c-Si, neutral interstitial F atom (Fᵢ), calculated in a cell of 32 atoms; WC; calculated largest energy gap near the Fermi level 0.356 eV; calculated occupied-unoccupied gap 0.000 eV [lab value: undoped Si (adamantine, Fd-3m): band gap 1.12 eV (300 K)]
tetragonal Ga₃N₂As (I4̄m2); DFT-PBE; cell volume per atom 15 A^3/atom
cuprite-type Ag2O (Pn-3m), (111) surface, 5.4 Å film; DFT (LDA); ionization potential (IP) 5.6 eV
cubic spinel CdIn₂O₄, neutral In on the Cd site (InCd), calculated in a cell of 28 atoms; DFT-PBE; calculated largest energy gap near the Fermi level 0.775 eV; calculated occupied-unoccupied gap 0.000 eV
rhombohedral ordered In₀.₅Ga₀.₅Se (R3m), ultrathin sheet, N = 2 layers; PBE+D3(BJ); calculated smallest direct gap 1.094 eV
trigonal ordered ZrS₁.₅Se₀.₅ (P3m1); PBE+D3(BJ); calculated largest energy gap near the Fermi level 0.461 eV; calculated occupied-unoccupied gap 0.461 eV
orthorhombic ordered Sn₀.₅Ge₀.₅O₂ (Pmn2₁), Al substituting for Ge (AlGe), sublattice concentration 1/4; DFT-PBE; unit-cell parameter a 3.080 Å; length of lattice vector b 9.327 Å; cell length c 4.636 Å; average bond length at the dopant site (6 nearest neighbors) 1.952 Å; change in average atomic volume -0.008 %
Sr2PdO3 (Immm), (001) surface, 12.7 Å film; HSE06@PBE; ionization potential (IP) 4.1 eV
wurtzite AlP; PET-OMat-S (machine-learned potential); heat of formation -0.6 eV atom⁻¹ [lab value: AlP (cubic, F-43m): formation enthalpy -164.4 kJ/mol (298 K)]
tetragonal YScN₂(110) slab (P4/mmm), film 7.0 angstroms in thickness; DFT-HSE06; calculated smallest direct gap 1.101 eV
CuSbPCl (P3m1); HSEsol; calculated smallest direct gap 1.397 eV
monoclinic Nb₂S₅(100) slab (C2), film 19.5 angstroms in thickness; optB86b-vdW (remark: doubtful: it includes the strain energy of another functional's geometry); specific surface energy 0.3 J/m2